DFT results

PBE0-D3(BJ)//ωB97X-D3(BJ) predicts that the F⁻ + GeCl3⁺ ion-pair channel of gas-phase GeFCl3 under electron impact (remark: not checked against measurements) has a 0 K thermochemical threshold energy of 10.21 eV.
CCSD(T)//ωB97X-D3(BJ) gives the gas-phase ion-pair formation e⁻ + ReO3Me → ReO2Me⁺ + O⁻ + e⁻ (remark: not checked against measurements) a 0 K thermochemical threshold energy of 14.10 eV.
PBE0-D3(BJ)//ωB97X-D3(BJ) gives the gas-phase dissociative electron attachment e⁻ + BBr3(OMe2) → BBr3⁻ + Me2O (remark: not checked against measurements) a 0 K thermochemical threshold energy of -0.43 eV.
B2GP-PLYP-D3(BJ)//ωB97X-D3(BJ) gives the capture of a free electron by vapor-phase AlCl2(AsH3) with dissociation to AlCl2⁻ + AsH3 (remark: not checked against measurements) a 0 K thermochemical threshold energy of -1.80 eV.
CCSD(T)//ωB97X-D3(BJ) predicts that the gas-phase dissociative ionization e⁻ + GeH3Me → GeH2Me + H⁺ + 2 e⁻ (remark: not checked against measurements) has a 0 K thermochemical threshold energy of 17.23 eV.
PBE0-D3(BJ)//ωB97X-D3(BJ) gives the PtOBr⁻ + Br dissociation channel of electron attachment to an isolated PtOBr2 molecule (remark: not checked against measurements; a ground state's spin is unsure) a 0 K thermochemical threshold energy of -1.60 eV.
B2GP-PLYP-D3(BJ)//ωB97X-D3(BJ) gives the gas-phase ion-pair formation e⁻ + WHF3 → WHF2⁺ + F⁻ + e⁻ (remark: not checked against measurements) a 0 K thermochemical threshold energy of 10.38 eV.
B2GP-PLYP-D3(BJ)//ωB97X-D3(BJ) predicts that the dissociative attachment process e + CHClBr → Cl⁻ + CHBr in the gas phase (remark: not checked against measurements; a ground state's spin is unsure) has a 0 K thermochemical threshold energy of 0.17 eV.
PBE0-D3(BJ)//ωB97X-D3(BJ) gives the gas-phase dissociative electron attachment e⁻ + SiI(OMe)2 → SiI(OMe)⁻ + OCH3 (remark: not checked against measurements) a 0 K thermochemical threshold energy of 1.96 eV.
r2SCAN-D4//ωB97X-D3(BJ) predicts that the gas-phase ion-pair formation e⁻ + Si(nPr)Cl3 → Si(nPr)Cl2⁺ + Cl⁻ + e⁻ (remark: not checked against measurements) has a 0 K thermochemical threshold energy of 8.20 eV.
B2GP-PLYP-D3(BJ)//ωB97X-D3(BJ) predicts that the gas-phase dissociative electron attachment e⁻ + In(hmds) → In⁻ + hmds (hmds: bis(trimethylsilyl)amido) (remark: not checked against measurements; an atom's spin-orbit lowering may be too small) has a 0 K thermochemical threshold energy of 3.50 eV.
ωB97M-V//ωB97X-D3(BJ) gives dissociative attachment of an electron to an isolated W(PF3) molecule yielding PF3⁻ and atomic W (remark: not checked against measurements; includes a large, rough spin-orbit shift; a ground state's spin is unsure) a 0 K thermochemical threshold energy of 1.15 eV.